Crystal  Space group  Case  Functional  Remark  Solution energy (against bulk Mn and bulk Ir) [eV]
cubic IrAl intermetallic  No. 221  Mn atom occupying an Ir lattice site  DFT-r2SCAN  not checked against measurements; the ideal crystal is unstable in this method; may not be converged with the cell's size  0.91